| Formula | Space group | Theory | Result |
|---|---|---|---|
| Ca3Ru4Ge4 | I-43m | r2SCAN | plasma frequency 1.97 eV; rms Fermi velocity 2.99 ×10⁵ m/s; resistivity times mean free path 39.5 ×10⁻¹⁶ Ω m² |
| Ti3VAl2 | Cmmm | r2SCAN | plasma frequency 1.96 eV; rms Fermi velocity 1.80 ×10⁵ m/s; resistivity times mean free path 26.2 ×10⁻¹⁶ Ω m²; lowest plasma frequency 1.63 eV; highest plasma frequency 2.20 eV; resistivity times mean free path along best axis 20.7 ×10⁻¹⁶ Ω m² |
| ScPd7Au4 | P-1 | r2SCAN | plasma frequency 4.65 eV; rms Fermi velocity 6.47 ×10⁵ m/s; resistivity times mean free path 15.6 ×10⁻¹⁶ Ω m²; lowest plasma frequency 3.85 eV; highest plasma frequency 5.38 eV; resistivity times mean free path along best axis 12.1 ×10⁻¹⁶ Ω m² |
| Bi3SbAs4 | Pm-3m | r2SCAN+rVV10 | plasma frequency 2.58 eV; rms Fermi velocity 7.65 ×10⁵ m/s; resistivity times mean free path 63.4 ×10⁻¹⁶ Ω m² |
| Pd8Pt2Sn | C2/m | r2SCAN | plasma frequency 3.86 eV; rms Fermi velocity 2.79 ×10⁵ m/s; resistivity times mean free path 11.4 ×10⁻¹⁶ Ω m²; lowest plasma frequency 3.55 eV; highest plasma frequency 4.05 eV; resistivity times mean free path along best axis 10.4 ×10⁻¹⁶ Ω m² |
| La2Rh4AuGe3 | P-4m2 | r2SCAN | plasma frequency 3.52 eV; rms Fermi velocity 4.27 ×10⁵ m/s; resistivity times mean free path 17.8 ×10⁻¹⁶ Ω m²; lowest plasma frequency 2.09 eV; highest plasma frequency 4.05 eV; resistivity times mean free path along best axis 13.5 ×10⁻¹⁶ Ω m² |
| BaEuAg2Se2F2 | P4mm | r2SCAN | plasma frequency 0.59 eV; rms Fermi velocity 1.53 ×10⁵ m/s; resistivity times mean free path 449 ×10⁻¹⁶ Ω m²; lowest plasma frequency 0.52 eV; highest plasma frequency 0.63 eV; resistivity times mean free path along best axis 388 ×10⁻¹⁶ Ω m² |
| Ti5MnCo4 | P4/mmm | r2SCAN | plasma frequency 3.62 eV; rms Fermi velocity 3.66 ×10⁵ m/s; resistivity times mean free path 14.7 ×10⁻¹⁶ Ω m²; lowest plasma frequency 2.90 eV; highest plasma frequency 3.93 eV; resistivity times mean free path along best axis 12.7 ×10⁻¹⁶ Ω m² |